Formula, Symmetry, System, Functional, Remark, Result
Ca6W2N6O, R-3, at 3 gigapascals, r2SCAN, -, threshold energy for strong absorption (10 per micrometer) 1.988 eV; optical reflectivity at a wavelength of 589 nm 26.37 %; RI at 589 nm 2.961; absorption index k at 589 nm 0.630; RI at 193 nm 1.877; absorption index k at 193 nm 1.449
Mg4TeSeS10, P-1, -, PBEsol+D3(BJ), -, calculated Eg 0.00 eV
C10H6Cl2N4, P-1, -, BEEF-vdW, -, cell volume per atom 12.9 Å³/atom
HfTiAu8Zn6, Cmmm, uniaxial [100] strain of +1.2%, PBEsol, -, cell volume per atom 15.9 Å³/atom
Cr3Fe3Ge2, R32, -, PET-OMat-S (machine-learned potential), -, minimum optical phonon frequency ω_min at the Γ point (imaginary modes negative) 114.2 cm^-1
C8H6O4S2W, P-1, at 1 gigapascals, r2SCAN+rVV10, -, direction-averaged hole mass mh (harmonic mean) 3.306 m₀
MnPd6In, Cmmm, -, PBEsol, -, DOS within ~0.4 eV of EF 0.788 states/eV per atom; spin polarisation near the Fermi level 6.82 %; maximum site-projected spin moment 3.906 Bohr magnetons; total-energy difference E − E(ordered I4mm) 3.095 meV atom⁻¹
KPtAu3C6N6, P312, -, r2SCAN+rVV10, "doubtful: a missing or small moment may come from starting with too little spin, or none", DOS within ~0.4 eV of EF 0.331 states/eV per atom